Calculated properties

compound, system, theory, remark, result
O vacancy near the interface of amorphous HfO2 on single-layer WS2, "2.1 Å into the amorphous HfO2 from interface 1, total charge +1, reaction: H in the O vacancy → the vacancy + H on a nearby anion", HSE06+D3(BJ) + transition-state theory with a kT/h prefactor, one path at one site in one model; not checked against measurements, "order of magnitude, log10(k/s⁻¹), of the forward rate with zero-point vibrational energy correction at 125 °C -18.7; order of magnitude, log10(k/s⁻¹), of the forward rate with zero-point vibrational energy correction at 400 °C -5.6"
gas-phase reaction B(OtBu)3 → B(OH)(OtBu)2 + Me2C=CH2, -, PBE0-D3(BJ), -, transition-state imaginary wavenumber (magnitude) 1368 cm^-1; internuclear distance of the partially broken C-H bond in the activated complex 1.270 Å; internuclear distance of the partially broken O-C bond in the activated complex 2.208 Å; R_TS(O-H) for bond formation 1.376 Å
w-AlN, "vacancy–Be defect pair (V_Al–Be_Al), net spin 0 μB at charge 0 and 1 μB at charge -1", HISS, "the spin is unsure; may be a broken-symmetry spin state; such barriers missed their lab check, and real ones can be far lower", "classical hole trapping barrier from configuration-coordinate potential energy curves, defect charge -1 before capture 0.45 eV; Marcus hole-capture barrier, q = -1 0.51 eV"
bare Co(0001), "Al atom (in AlCl; bonded to Cl, and to 3 Co of the surface) of reacted AlCl3 (split into AlCl (on Co) and 2 × Cl (on Co)), coverage 1.19 per nm²", r2SCAN ΔSCF on r2SCAN+rVV10 geometries, not checked against measurements; other products may be lower, "ΔE_B(Al 2p3/2) relative to Al bound to 3 Cl in AlCl3(g), with the adsorbate-free work function φ added to the Fermi-referenced E_B -4.56 eV; Al 2p3/2 BE shift due to initial-state effects, relative to Al with bonds to 3 Cl in AlCl3 vapor, with the adsorbate-free surface's WF added -1.07 eV; screening contribution to the Al 2p3/2 binding energy shift with respect to Al bound to 3 Cl in gaseous AlCl3, with the work function of the adsorbate-free surface added -3.49 eV"